Simulation summary

r2SCAN+rVV10 run on α-cristobalite SiO2 cut along the (101) plane and hydroxylated to 4.9 Q³ Si–OH groups per nm², etch step (*O)2GeF2 + H2O(g) → (*O)GeF2(OH) + *OH (H2O breaking the Ge-O back bond; once the site has reacted with 1 HF; Ge in place of the reacting Si atom), in-plane cell area of 1.63 nm² (remark: not checked against measurements) finished: E_ads of the reactant (negative if bound) = -0.66 eV, energy change on forming the product from the separated reactants = -0.18 eV, energy of reaction from isolated reactants to product at the most favorable site sampled = -0.37 eV
RPBE on rescaled r2SCAN geometries run on PtAl2 (Fm-3m), H migration by the interstitial mechanism (remark: not checked against measurements; the saddle has a very soft mode, so its vibrations are rough) finished: 3D diffusion barrier with r2SCAN zero-point correction = 0.21 eV
B3LYP-D4/C-PCM run on second intermediate in the aqueous cleavage of the Si-C bond of Si(OH)3-CH2SiH3 (a cluster model of SiC or SiCO) by acid hydrolysis with H3O⁺, 3 further explicit waters, etchant at 1 mol/L, dissociative path; at this point: with the bond broken and nothing in its place finished: Si–C distance to the leaving group = 3.908 Å
RPBE on r2SCAN+rVV10 geometries run on one W atom on a free-standing pristine MoSe2 monolayer with the trigonal prismatic 1H structure (remark: the same calculation in r2SCAN+rVV10 missed its lab check; the top is a crossing of two electronic states) finished: ΔETS for atom permeation, referenced to the gas-phase atom = -0.81 eV
HSE06 on r2SCAN+rVV10 geometries run on free-standing (010) slab of polar orthorhombic (Pca21) Hf0.5Zr0.5O2 with 6 cation layers, [001] polar axis, Hf and Zr on alternating atomic planes, H2O adsorbed on both surfaces at 2 per 27 Å² each (remark: not checked against measurements; sensitive to the arrangement of H) finished: size of the vacuum-level shift from one face to the other = 0.00 eV, ionization potential change ΔI compared with the bare slab (bulk valence band top to vacuum level, both faces averaged) = -0.67 eV
HSE06-D3(BJ)//r2SCAN+rVV10 run on (010) YF3 surface, reaction Y* + F* + SiH4(g) → YH* + SiH3F(g) at a top Y atom (originally bonded to 8 F), cell area 1.66 nm² (remark: not checked against measurements) finished: energy change on ligand uptake = 1.26 eV
r2SCAN+rVV10//rev-vdW-DF2 run on Al(N(CH3)2)(Me-amd) dissociation to Al(N(CH3)2) + Me-amd on RhAl(110) (Al/Rh-terminated, all species adsorbed), Me-amd: N,N'-dimethylacetamidinate (remark: this method puts whole depositions too far uphill) finished: ΔE_rxn (species adsorbed separately) = 0.54 eV
rev-vdW-DF2 run on reaction Mo((CH3)3CN)2(CH3NCH2)(N(CH3)2)* → Mo((CH3)3CN)2(N(CH3)2)* + CH3NCH2* on Mo(321) (remark: this method missed its lab check) finished: activation energy (Ea) relative to the adsorbed reactant state = 0.55 eV
rev-vdW-DF2//r2SCAN+rVV10 run on otherwise H-covered Si(111), reaction Si2H6(g) → SiH3* + SiH3* (dissociative adsorption) at two neighbouring top atoms (bare Si and bare Si), 1.15 nm² cell (remark: not checked against measurements) finished: reactant adsorption energy (negative if bound) = -0.36 eV, E(product) − E(separated reactants) = -2.82 eV
ωB97X-D3(BJ) run on gaseous V(NH2)⁺, quartet, cation of: amidovanadium finished: harmonic vibrational wavenumber (mode 1 of 6, in increasing order) = 565 cm-1, harmonic vibrational wavenumber (mode 2 of 6, in increasing order) = 658 cm-1, harmonic vibrational wavenumber (mode 3 of 6, in increasing order) = 749 cm-1, harmonic vibrational wavenumber (mode 4 of 6, in increasing order) = 1582 cm-1, harmonic vibrational wavenumber (mode 5 of 6, in increasing order) = 3514 cm-1, harmonic vibrational wavenumber (mode 6 of 6, in increasing order) = 3598 cm-1
CCSD(T)//ωB97X-D3(BJ) run on dissociative electron attachment to gas-phase GaCl3(C2H4) yielding Cl⁻ and GaCl2(C2H4) (remark: not checked against measurements) finished: thermochemical onset at 0 K = 0.63 eV
r2SCAN+rVV10 on rescaled r2SCAN geometries run on IrAl (Pm-3m), P at a vacancy trap on the Ir sublattice (remark: not checked against measurements; the real crystal is probably full of vacancies, unlike this ideal one; the small cell strains the interstitial, raising its energy) finished: log₁₀ cv for 50% P trapping at 100 °C (cv in vacancies per host atom) = -55.1, log₁₀ cv for 50% P trapping at 400 °C (cv in vacancies per host atom) = -30.6, log₁₀ cv for 50% P trapping at 800 °C (cv in vacancies per host atom) = -19.3
r2SCAN+SOC + Boltzmann transport with a constant relaxation time run on NaTl (Cmcm), crystal structure from r²SCAN, lattice constants ordered c < b < a (remark: the same calculation in r2SCAN missed its lab check on Hall coefficients for a constant mean free path; a component's sign depends on the scattering that is assumed; so anisotropic that a polycrystal's value can lie far from the mean) finished: initial slope dρ_H/dB of the ordinary Hall resistivity for B ∥ a at 295 K (negative if electron-like) = -0.825 ×10⁻¹⁰ m³/C, low-field Hall coefficient R0 for H ∥ b at T = 295 K = -9.04 ×10⁻¹⁰ m³/C, ordinary Hall resistivity per unit field ρH/B at 295 K for weak B along c (negative for electron-like conduction) = -2.88 ×10⁻¹⁰ m³/C, ordinary Hall effect (OHE) coefficient averaged over orientations at 295 K (weak field, negative for electrons) = -4.25 ×10⁻¹⁰ m³/C
optB88-vdW//r2SCAN+rVV10 run on bare Cu(111), tris(dimethylamino)silane adsorbed, 0.88 nm² cell (remark: not checked against measurements) finished: non-dissociative adsorption energy (negative if bound) = -0.91 eV
ωB97M-V//PBE0-D3(BJ) run on the gas-phase reaction LaCp2(NEtMe) → LaCp2 + NEtMe (remark: not checked against measurements) finished: bond dissociation enthalpy at 298 K = 344.2 kJ mol⁻¹, free energy change ΔG for the reaction at 298 K, 1 bar = 292 kJ mol⁻¹, free energy change ΔG for the reaction at 500 K, 1 bar = 255 kJ mol⁻¹, free energy change ΔG for the reaction at 700 K, 1 bar = 219 kJ mol⁻¹
PBE0-D3(BJ)//ωB97X-D3(BJ) run on gaseous SnCl4(OH2), name: aquatetrachlorotin (remark: not checked against measurements) finished: ionisation energy (vertical) = 10.95 eV, ionization energy (adiabatic) = 10.12 eV, EA_v = 1.21 eV, adiabatic electron affinity EA_ad (anion fragments into a weakly bound complex) = 2.60 eV, VDE (fragmented anion, loosely held together) = 4.06 eV
PBEsol ΔSCF on r2SCAN+rVV10 geometries run on O(2×2)/Ru(0001) surface with hcp-site O at 1/4 ML coverage, C atom (bonded to 3 H and C; 1.6 Å above the adsorbate-free surface's top heavy atom) of intact adsorbed C2H6, adsorbed at an areal density of 0.99/nm² (remark: not checked against measurements) finished: C 1s core-level shift relative to C bonded to 3 H and one C in gas-phase C2H6 after adding the work function of the adsorbate-free surface = -1.43 eV
HSE06 on r2SCAN geometries run on InGaZnO4 in the amorphous phase, Zn atom (neighbours O at 1.90, 1.97 and 2.03 Å; H at 1.65 Å; nearest metal Ga at 2.97 Å; 1.65 Å from the defect) at an O vacancy holding two H (charge +2; as one H on metal and a hydroxyl; the missing O was bonded to 3 In and 1 Zn; nearest metals Zn at 1.7 Å, In at 2.2 Å, In at 2.3 Å, In at 2.5 Å and Zn at 3.0 Å) (remark: such values missed their lab check; a learned potential made the glass) finished: C_Q (e²qQ/h) of ⁶⁷Zn = -21.1 MHz, quadrupole asymmetry parameter η = 0.58
detailed balance with unit sticking on r2SCAN+rVV10//rev-vdW-DF2 run on CH3 adsorbed on the nitrogen-terminated (10-11) face of epsilon-phase TaN (remark: the same calculation in rev-vdW-DF2 missed its lab check on binding energies) finished: log10 of the thermal desorption rate constant k_des in s⁻¹ at 200 °C = -12.2, log10 of the thermal desorption rate constant k_des in s⁻¹ at 300 °C = -7.4, log10 of the thermal desorption rate constant k_des in s⁻¹ at 400 °C = -4.0
r2SCAN-D4//ωB97X-D3(BJ) run on the gas-phase dissociative electron attachment e⁻ + BCl2(NSi2H6) → BCl2⁻ + NSi2H6 (remark: not checked against measurements) finished: thermochemical onset at 0 K = 4.32 eV
LAK ΔSCF on r2SCAN geometries run on amorphous In-Ga-Zn oxide (In:Ga:Zn = 1:4:1), Ga atom (neighbours O at 1.84, 1.90, 1.94, 1.96 and 2.03 Å; nearest metal Ga at 2.92 Å; 2.51 Å from the defect) at interstitial H (charge +1; as a hydroxyl; nearest metals Ga at 2.5 Å, Ga at 2.5 Å, Ga at 2.7 Å, Ga at 2.7 Å and Ga at 2.8 Å) (remark: not checked against measurements; a learned potential made the glass; without the cell's charged background, about 0.2 eV higher per unit of positive charge) finished: Ga 2p core-level binding energy shift relative to the Ga average in the defect-free film = 0.32 eV
r2SCAN+rVV10 run on perovskite (CaTiO3)_8 containing 6 Ca-site La and 6 Ti-site Al, one quasi-random cell, stress-free, space group Amm2, pseudocubic axes a ≤ b ≤ c (remark: not checked against measurements; includes local shifts around the defects) finished: mean polar off-centring of titanium along the a axis = 0.000 Å, average polar displacement of Ti along b = 0.059 Å, mean Ti polar displacement ⟨uc⟩ = 0.059 Å, polarization estimated from nominal ionic charges = 0.6 μC/cm²
ωB97M-V//ωB97X-D3(BJ) run on gaseous IrCp(CO)(PMe3), name: carbonyl(cyclopentadienyl)(trimethylphosphine)iridium (remark: the ion is at best metastable) finished: proportion of the added electron's orbital lying outside the occupied shells of the free atoms at the optimized anion geometry = 8 %, r.m.s. radius of the attached electron's orbital in the geometry-optimised anion = 2.4 Å
r2SCAN+rVV10 run on amorphous AlN, one Ne atom, at one cell's lowest site, centred 1.57 Å from the nearest atom of the undisturbed glass, closest contact Ne to Al 2.26 Å (remark: not checked against measurements; a learned potential made the glass; bonds of the glass change; counted from a lower form of the glass) finished: binding energy of the dissolved species in the host (free gas as zero, negative if bound) = 1.23 eV, zero-point correction to the dissolution energy = 0.04 eV
ωB97M(2)//PBE0-D3(BJ) run on gas-phase reaction Ir(EtCp)(cod) → Ir(cod) + EtCp, cod: 1,5-cyclooctadiene (remark: not checked against measurements; far from the other functionals) finished: bond dissociation enthalpy at 298 K = 516.9 kJ mol⁻¹
r2SCAN ΔSCF on r2SCAN+rVV10 geometries run on HfO2(-111) (monoclinic, hydroxylated, 2.3 terminal OH nm⁻² + 2.3 bridging OH nm⁻²), surface Hf atom (bonded to 7 O; 1.8 Å below the adsorbate-free surface's top heavy atom) beside reacted BuPO3H2 (split into C4H10O3P (on Hf) and H (on O)), adsorbed at an areal density of 0.76/nm² (remark: its lab check passed, but had no case like this; its calibration, in a metal, may not carry over; other products may be lower; less sure for a transition metal in a compound) finished: Hf 4f7/2 BE (vs. E_vac of the adsorbate-free surface, one-point calibration to experiment) = 21.47 eV
r2SCAN on r2SCAN+rVV10 geometries run on SrTiO3 glass, reaction Sr-O + H2O → Sr-OH + H-O of one molecule with one Sr-O bond, on average for 3 bonds taken as representative (remark: the same calculation in r2SCAN+rVV10 missed its lab check on reaction energies; a learned potential made the glass; the search is unsure in glasses with a metal; at some sites the attacked bond doesn't fully break) finished: energy of the product minus that of the free molecule plus the empty glass = 0.06 eV
HSE06 on r2SCAN+rVV10 geometries run on monoclinic (P21/c) Hf0.5Zr0.5O2 with Gd on 3.12% of the cation sites, Ga on 3.12% of the cation sites and compensating vacancies on 1.56% of the O sites, stress-free, one quasi-random Hf15Zr15GdGaO63 cell (remark: not checked against measurements) finished: relative energy (polar Pca2_1 phase = 0) = -57.4 meV per formula unit
rev-vdW-DF2 run on elementary step CH3N(CH3)CH2CH2NCH3* + * → CH3N(CH3)CH2CHNCH3* + H* on CoSi2(111) with Si termination (remark: not checked against measurements) finished: ΔE_rxn (species adsorbed separately) = 0.19 eV
RPBE on rescaled r2SCAN geometries run on Al (Fm-3m), substitutional-interstitial Co-O pair (Co on the Al site), 108-site supercell, pair separation 4.41 Å, 1 common host neighbor, O coordinated by 4 Al (remark: not checked against measurements; takes r2SCAN's k-mesh correction, which is too large for this functional; too high if the lone guest has a lower state with a moment; may not be converged with the k-mesh) finished: Eb (positive if bound) = 0.042 eV
RPBE-D3//r2SCAN+rVV10 run on adsorbed O atom on the bare (110) surface of InAs, areal density of adsorbates: 0.64 nm⁻² (remark: the same calculation in r2SCAN+rVV10 missed its lab check; a bond of the surface opens) finished: binding energy to the surface (negative if bound) = -3.99 eV, adsorption energy referenced to half a gas-phase O2 molecule = -1.09 eV
r2SCAN+rVV10 run on free-standing ZrO2 slab (parent phase: non-polar orthorhombic Pbcn, orientation: (100), cation layers: 8), hkl relative to a 5.0 Å × 5.6 Å × 5.2 Å cell, unpassivated (remark: not checked against measurements; the Pbcn crystal isn't quite a minimum; it may have no barrier to the lower form; only metastable) finished: surface energy (mean of both faces) = 2.1 J/m², E_rel (reference: bulk monoclinic P21/c) = 622.8 meV per cation, ΔE above the lowest-energy configuration found for the same film = 115 meV per cation, size of the vacuum-level shift from one face to the other = 0.00 eV